Within rev-vdW-DF2, cubic K4H3Cl [Pm-3m, no. 221] is found to have an enthalpy of formation of -0.71 eV per atom.
rhombohedral MgTiH4 [R-3m, no. 166] was studied in r2SCAN, where its cell volume per atom equals 7.7 A^3/atom.
Zr6BePb2 [P-62m] was studied in PBE, where its magnetic moment equals 0.00 μB/atom.
trigonal Tl2Sb2S [P31m, no. 157] was studied in r2SCAN+rVV10, where its calculated VBM–CBM gap equals 0.15 eV.
Within HSE06+D3, tetragonal InAlTe2 [I4/mcm, no. 140] is found to have a magnetic moment of 0.00 μB/atom.
triclinic TaWO5(ClO2) [P-1, no. 2] was studied in r2SCAN, where its cell volume per atom equals 14.4 A^3/atom.
Within r2SCAN, Ba2Bi2O5 [Pbam] is found to have a mass per unit volume of 7.86 g/cm3, a ΔE vs. competing phases of 22 meV/atom and an energy of cohesion of 4.61 eV per atom.
Within harmonic phonons (r2SCAN+U, with PBEsol+U's Born charges), Li7Cr2O6F3 [C2/m] is found to have a lowest ω_opt(Γ) (r2SCAN+U, < 0 if imaginary) of 144 1/cm, an ω_max(Γ) (r2SCAN+U, no LO-TO splitting) of 692 1/cm, a wavenumber of the softest cell-doubling mode from r²SCAN+U (negative when imaginary) of 74 1/cm, a frequency of the most unstable phonon mode from r²SCAN+U (negative, or 0 if all modes are stable) of 0 1/cm, a highest r2SCAN+U phonon frequency of 742 1/cm and a ⟨ωph⟩ (r2SCAN+U) of 379 1/cm.
hexagonal TmCo3B2 [P6/mmm, no. 191] was studied in r2SCAN (remark: 4f moments left out), where its site magnetic moment (max.) equals 0.57 Bohr magnetons, its net magnetization equals 0.05 T, its magnitude of the spin polarisation P at the Fermi energy equals 5 % and its energetic preference for ferromagnetism over the lowest-lying alternative ordering equals -9 meV per magnetic atom.
rhombohedral BaSi8 [R-3m, no. 166] was studied in r2SCAN, where its cell volume per atom equals 22.4 A^3/atom.
Within DD-RSH-CAM with spin-orbit coupling, orthorhombic In(SH)S [Pmn2_1, no. 31] is found to have a calculated VBM–CBM gap of 3.01 eV.
ThCuPO [P4/nmm] was studied in r2SCAN, where its cell volume per atom equals 15.7 A^3/atom.